Pb4SeBr6 (Imm2): calculated and measured properties

Band gap: calculated: r2SCAN+rVV10 2.29 eV; r²SCAN 2.30 eV; HSE06 2.73 eV | experiment: 1.6 eV (optical gap, single crystal, 298 K, approximate value, reflectance)
Density: calculated: r2SCAN+rVV10 6.84 g/cm³; r²SCAN 6.6 g/cm³ | experiment: 6.886 g/cm³ (orthorhombic, X-ray density); 6.84 g/cm³ (orthorhombic, experimental, not from X-rays)